Compound & Symmetry & Method & Cell volume per atom [Å3/atom] \\
\hline
Zn$_{2}$Sn$_{3}$O$_{5}$ & R$\bar{3}$m, rhombohedral & DFT (PBE) & 14 \\